Simulation summary

Q: What does DFT-PBEsol give for the (010) face of Cs₄RhO₄ (C2/m, monoclinic) (13.2 Å film)?
A: The E_vac − E_VBM is 3.23 eV.